First-principles data

formula	symmetry	case	theory	remark	result
IrAs3	Im-3	electrons	r2SCAN with spin–orbit coupling	The undoped crystal's own electrons and holes change the coefficient by 10 μV/K or more up to 10¹⁹ per cm³ at 600 K and up to 10¹⁹ at 900 K, and the second set's often at heavier doping and lower temperature too. Those values, of which some even have their sign reversed, hang on the gap, and on giving electrons and holes the same relaxation time. r2SCAN usually makes a gap too narrow. HSE06 gives these bands a gap of 0.78 eV	absolute Seebeck coefficient S(T = 300 K) at doping level N = 1e+18 cm⁻³ -625 uV/K; absolute Seebeck coefficient S(T = 300 K) at doping level N = 1e+19 cm⁻³ -429 uV/K; absolute Seebeck coefficient S(T = 300 K) at doping level N = 1e+20 cm⁻³ -247 uV/K; absolute Seebeck coefficient S(T = 300 K) at doping level N = 1e+21 cm⁻³ -92 uV/K
Gd(SO4)F	Pnma	-	r²SCAN	-	high-frequency edge of the phonon DOS 1275 cm⁻¹; ω_LO,max at Γ 1275 cm⁻¹; centroid of the phonon DOS 448 cm⁻¹; θ_D (from mean phonon frequency) 860 K; widest phononic band gap 338 cm⁻¹; ZPE 83.4 meV atom⁻¹
PdGeO4	No. 12	free carriers (electrons)	r2SCAN with spin–orbit coupling	-	absolute Seebeck coefficient S(T = 900 K) at doping level N = 1e+18 cm⁻³ -783 uV/K; absolute Seebeck coefficient S(T = 900 K) at doping level N = 1e+19 cm⁻³ -585 uV/K; absolute Seebeck coefficient S(T = 900 K) at doping level N = 1e+20 cm⁻³ -388 uV/K; absolute Seebeck coefficient S(T = 900 K) at doping level N = 1e+21 cm⁻³ -206 uV/K
Ag2Ga2Te3Se	C2	holes	HSE06 with spin–orbit coupling	-	absolute Seebeck coefficient S(T = 900 K) at doping level N = 1e+18 cm⁻³ 609 uV/K; absolute Seebeck coefficient S(T = 900 K) at doping level N = 1e+19 cm⁻³ 415 uV/K; absolute Seebeck coefficient S(T = 900 K) at doping level N = 1e+20 cm⁻³ 235 uV/K; absolute Seebeck coefficient S(T = 900 K) at doping level N = 1e+21 cm⁻³ 95 uV/K